Calculations on a V_{S}^{×} center in NaZnSO4F (#15) (32-site supercell) with GGA-PBEsol yield a net spin moment of the cell of 6 μB and a largest spin moment on one atom of 1.399 μB.